Calculated properties

Zr5In3 (Fmmm) by PET-OMAD-S (machine-learned potential) (remark: doubtful: it relaxed to a cell whose proportions differ from the given one's by over 8%) → E<sub>form</sub> -0.30 eV/atom
Pd<sub>8</sub>Zn<sub>2</sub>As (Immm, No. 71), (001) facet, 19.7-Å-thick slab by HSE06 → E<sub>vac</sub> − E<sub>F</sub> 4.87 eV
TaRu<sub>3</sub> (C2/m, No. 12), neutral V<sub>Ta</sub> center, 32-site supercell by HSE06 → DOS near E<sub>F</sub> (about ±0.4 eV) 0.853 states/eV per atom
C15 NbCo<sub>2</sub> (Fd-3m, No. 227), Cu<sub>Nb</sub> center, 1 of 8 replaced by r2SCAN → DOS near E<sub>F</sub> (about ±0.4 eV) 1.030 states/eV per atom, spin polarisation in the vicinity of the Fermi level -14.13 %, total spin magnetic moment of the cell 27.14 μ_B, largest single-site spin moment (m<sub>max</sub>) 1.820 μ_B
Pt<sub>2</sub>In<sub>3</sub> (P-3m1, No. 164) by PBEsol → unit cell dimension a 4.536 Å, c-axis length 5.535 Å; vs experimental value: a = 4.53, c = 5.51 Å (D5_13)
CoB<sub>2</sub>SnO<sub>6</sub> (R-3, No. 148) by PBEsol → theoretical HOMO-LUMO energy gap ΔE<sub>HL</sub> 0.456 eV
Bi<sub>4</sub>Ta<sub>2</sub>O<sub>11</sub> (P-1, No. 2), Ru<sub>Ta</sub> center (site 2 of 2), 1 of 4 replaced by PBEsol → theoretical HOMO-LUMO energy gap ΔE<sub>HL</sub> 0.360 eV
Si<sub>2</sub>CSn (P2/m, No. 10) by r2SCAN → average nearest-neighbor distance around C (CN = 4) 2.000 Å
PtSnMoS<sub>6</sub> (P312, No. 149), two-dimensional structure, 1 monolayer by HSE12s (remark: doubtful: the cells may differ in a second way, such as a distortion that only some of them made, so their differences needn't come from the stated change) → VBM depth below vacuum 6.14 eV
GaAl5N6 (P3m1), C substituting for N (site 5 of 6), 16.7% C by WC (remark: doubtful) → total spin magnetic moment of the cell 0.208 μ_B, largest single-site spin moment (m<sub>max</sub>) 0.105 μ_B
CdSn2O2Br2 (C2/m) by HSE06 → theoretical band gap E<sub>g</sub> 2.76 eV
Rb<sub>2</sub>NaRhBr<sub>6</sub> (P-3m1, No. 164), neutral V<sub>Br</sub> center, 30-site supercell by DD-PBE0 → theoretical max. energy gap near E<sub>F</sub> 3.587 eV, theoretical HOMO-LUMO energy gap ΔE<sub>HL</sub> 3.587 eV, total spin magnetic moment of the cell 1 μ_B, largest single-site spin moment (m<sub>max</sub>) 0.800 μ_B